First-principles data

Compound	Case	Theory	Remark	Computed Eg(doped) − Eg(undoped), taken between host-like band edges [eV]
In2O3 (Ia-3) with Hf on 3.12% of the In sites (9.5×10²⁰ cm⁻³)	periodic array of neutral dopants, site beside 6 O, at the undoped r2SCAN lattice, site symmetry 2, no spin-orbit coupling	DFT (r2SCAN)	the same calculation in HSE06 missed its lab check; another form is close in energy, and other methods may prefer it	0.074
Ge (Fd-3m) doped with 0.781 at.% substitutional As (3.4×10²⁰ cm⁻³)	periodic array of neutral dopants, at the undoped r2SCAN lattice, no spin-orbit coupling, conduction band edge taken at L	HSE06 on r2SCAN geometries	this method missed its lab check; the band edge that is followed isn't the host's outermost in this method	-0.035
2H-WS₂:As (P63/mmc, [As] = 5.7×10²⁰ cm⁻³, 1.56% of S sites)	bulk layered crystal, periodic array of neutral dopants, at the undoped r2SCAN+rVV10 lattice, no spin-orbit coupling	TASK on r2SCAN+rVV10 geometries	the same calculation in HSE06 missed its lab check	-0.054
4H-SiC:As (P63mc, [As] = 1.0×10²¹ cm⁻³, 2.08% of Si sites)	periodic array of neutral dopants, site beside 4 C (quasi-cubic), at the undoped r2SCAN lattice, site symmetry 3m, no spin-orbit coupling	HSE06 on r2SCAN geometries	this method missed its lab check; another form is close in energy, and other methods may prefer it	-0.040
2H-MoS₂:Ta (P63/mmc, [Ta] = 3.7×10²⁰ cm⁻³, 2% of Mo sites)	bulk layered crystal, periodic array of neutral dopants, at the undoped r2SCAN+rVV10 lattice, no spin-orbit coupling	TASK on r2SCAN+rVV10 geometries	the same calculation in HSE06 missed its lab check; the band edge that is followed isn't the host's outermost in this method	-0.032
2H-WSe₂:Re (P63/mmc, [Re] = 6.7×10²⁰ cm⁻³, 4.17% of W sites)	bulk layered crystal, periodic array of neutral dopants, at the undoped r2SCAN+rVV10 lattice, site symmetry mm2, no spin-orbit coupling	LAK on r2SCAN+rVV10 geometries	not checked against measurements; another form is close in energy, and other methods may prefer it; other states lie between the host-like edges	0.023
Si-doped InGaZnO₄ (R3m, 11.1% of In sites substituted, 1.4×10²¹ cm⁻³)	crystal with Ga and Zn in separate layers, periodic array of neutral dopants, at the undoped r2SCAN lattice, no spin-orbit coupling	LAK on r2SCAN geometries	the same calculation in HSE06 missed its lab check	-0.134
SiGe (F-43m) with 6.25% of the Ge atoms replaced by Sn (1.5×10²¹ cm⁻³)	ordered alloy, periodic array of neutral dopants, at the undoped r2SCAN lattice, no spin-orbit coupling	TASK on r2SCAN geometries	the same calculation in HSE06 missed its lab check	-0.049
monoclinic β polymorph of Ga₂O₃ (C2/m) with Ga-site W doping (site fraction 4.17%, dopant density 1.6×10²¹/cm³)	periodic array of neutral dopants, site beside 6 O, at the undoped r2SCAN lattice, site symmetry m, no spin-orbit coupling	HSE06 on r2SCAN geometries	this method missed its lab check; other states lie between the host-like edges	0.150
Ge (Fd-3m) doped with 1.56 at.% substitutional Sn (6.8×10²⁰ cm⁻³)	periodic array of neutral dopants, at the undoped r2SCAN lattice, no spin-orbit coupling, conduction band edge taken at L	TASK on r2SCAN geometries	the same calculation in HSE06 missed its lab check; other states lie between the host-like edges; the band edge that is followed isn't the host's outermost in this method	-0.005
heavily Sn-doped Si₃Ge (P-4m2) with 0.694% substitution on the Si sublattice (2.5×10²⁰ cm⁻³)	ordered alloy, periodic array of neutral dopants, site beside 2 Si and 2 Ge, at the undoped r2SCAN lattice, site symmetry mm2, no spin-orbit coupling	LAK on r2SCAN geometries	the same calculation in HSE06 missed its lab check; another form is close in energy, and other methods may prefer it	-0.015
GaAs (space group F-43m) doped with 6.9×10²⁰ cm⁻³ Se occupying 3.12% of the As sublattice	periodic array of neutral dopants, at the undoped r2SCAN lattice, no spin-orbit coupling	TASK on r2SCAN geometries	the same calculation in HSE06 missed its lab check	-0.046